Mg2Cd3ZnS6 (space group C222) by r²SCAN (remark: without LO-TO splitting) → ω_max(Γ) 361 cm⁻¹
Au2MgSiS4 (space group Pmn21) by GGA-PBEsol (remark: without LO-TO splitting) → ω_max(Γ) 514 cm⁻¹